[TM] Al3GaZn2O8 [R-3m], +1.2% equibiaxial strain in (0001): computed smallest direct gap = 3.536 eV
[HSE06+D3] PH4Br [P4/nmm], +1.5% [100]/[001] shear strain: computed smallest direct gap = 5.464 eV, strain energy per atom = 0.101 meV atom⁻¹, τ_shear = 0.168 GPa
[HSE06] AuCa2P [Fm-3m], in the unit cell of Ba2AuP: computed smallest direct gap = 0.374 eV
[HSE06] ZnTe [P6422], +1.5% uniaxial strain along [0001]: computed smallest direct gap = 1.392 eV, strain energy per atom = 1.295 meV atom⁻¹, uniaxial stress (tension positive) = 1.065 GPa; vs lab value: unstrained ZnTe (cubic, F-43m): band gap 2.26 eV (300 K)